DFT results

* ordered Na₀.₇₅Li₀.₂₅F (Pm3̄m): PET-OMat-S+D3(BJ) (machine-learned potential) (remark: doubtful: the cell and its end members may not have kept one structure) excess enthalpy over a mechanical mixture of Fm3̄m LiF and Fm3̄m NaF 56.04 meV atom⁻¹
* ordered Na₀.₂₅Li₀.₇₅F (Pm3̄m): GGA-PBEsol (remark: doubtful: it includes the strain energy of another functional's geometry) excess enthalpy over a mechanical mixture of Fm3̄m LiF and Fm3̄m NaF 76.23 meV atom⁻¹